Computed values

- Fr2AsIBr4 (No. 107): DD-r²SCANH calculated minimum vertical band gap 4.508 eV
- CuMo5 (Cmmm): HSE06 hybrid DFT atomic volume 15 Å3/atom
- NaAlO2 (sodium aluminate) (No. 122): revTPSS E_f -2.6 eV per atom; vs lab value: NaAlO2 (Pna21): formation enthalpy -273 kcal/mol (298 K)
- AgAu5 (No. 65), uniaxial strain ∥ [010]: -0.5%: EAM (force field) atomic volume 17 Å3/atom
- In3BN2P2 (No. 115): TM DOS near E_F (about ±0.2 eV) 0.119 states/eV per atom
- AlSrSiP3 (No. 4): DFT (PBEsol) transverse elastic wave velocity in the polycrystal 2.866 km s⁻¹, Debye temperature Θ_D from the average sound velocity 336.8 K
- chalcopyrite silver indium selenide, (110) biaxial strain, ε = +1.5%: optPBE-vdW wavenumber of the lowest-lying optical phonon at the Brillouin zone centre (negative if imaginary) 22.75 cm-1
- Sn3Ge2C (No. 119): r²SCAN+D3(BJ) E_f 0.4 eV per atom